Computed values

Task: estimate the HSE06 hybrid DFT result for a (001)-oriented surface of AgZn2GaO4 in I-42m (terminated by half a plane of Zn, with 2 O beneath, from the bulk band edges).
Answer: CBM depth below vacuum 4.51 eV

Task: estimate the HSE06 hybrid DFT result for a (11-20)-oriented surface of V3AsTe3 in P63/m (terminated by half a plane of As, with V beneath, from the bulk band edges).
Answer: CBM depth below vacuum 4.85 eV

Q: What does r2SCAN meta-GGA give for a (01-12)-oriented surface of Sr2YSbO6 in R-3 (O-terminated, with 2 Sr beneath, from the bulk band edges)?
A: The CBM depth below vacuum is -0.12 eV.

Task: estimate the r2SCAN meta-GGA result for a (11-24)-oriented surface of CaZrTeO6 in P-31c (O-terminated, with O and CaZrTeO2 beneath, from the bulk band edges).
Answer: CBM depth below vacuum 3.40 eV

Task: estimate the r2SCAN+U result for a (110)-oriented surface of GeVO4 in I41md (terminated by 2 O, with GeV beneath, from the bulk band edges).
Answer: CBM depth below vacuum 5.92 eV

Task: estimate the r2SCAN meta-GGA result for the (010) surface of Ag2Cr2GeS6 in C2/m (ending in GeS2 over AgCr, from the bulk band edges).
Answer: CBM depth below vacuum 5.14 eV

Q: What does HSE06 hybrid DFT give for a (11-20)-oriented surface of Ba4ZrO6 in R-3c (terminated by 2 Ba, with 2 O beneath, from the bulk band edges)?
A: The CBM depth below vacuum is -0.35 eV.

Q: What does HSE06 hybrid DFT give for a (110)-oriented surface of BiRuO4 in C2/c (O-terminated, with Ru beneath, from the bulk band edges)?
A: The CBM depth below vacuum is 5.63 eV.

Q: What does r2SCAN+rVV10 give for a (010)-oriented surface of InAl4Sb5 in Imm2 (AlSb-terminated, with AlSb, AlSb and AlSb beneath, from the bulk band edges)?
A: The CBM depth below vacuum is 3.64 eV.

Task: estimate the r2SCAN+rVV10 result for the (010) surface of BaAu2SnS4 in C2221 (ending in Ba over 2 S, from the bulk band edges).
Answer: CBM depth below vacuum 2.36 eV

Q: What does HSE06 hybrid DFT give for a (211)-oriented surface of B3 BeS (terminated by half a plane of BeS, with BeS beneath, from the bulk band edges)?
A: The CBM depth below vacuum is 2.67 eV.

Task: estimate the HSE06 hybrid DFT result for the (10-1) surface of MoMn2P12 in C2/c (ending in P over 3 P, from the bulk band edges).
Answer: CBM depth below vacuum 4.87 eV